Simulation summary

* ScCuSe2 (P3m1, trigonal): HSEsol conduction-band effective mass 0.68 m₀
* Sn2Co4Fe3 (P-3m1, trigonal): DFT (LDA) (remark: doubtful: it includes the strain energy of another functional's geometry) E_f 0.0 eV atom⁻¹
* ScNbMnFe (P42/mmc), +4.5% biaxial strain in the (001) plane, other dimensions held: AM05 magnetic moment per atom 0.2 Bohr magnetons per atom
* Zn3CaO4 (Cm, monoclinic), P1-type order, 46% pairs of dissimilar atoms: vdW-DF (remark: doubtful: a label or description may not fit the structure that was computed) ΔE relative to the Cm configuration -18.60 meV/atom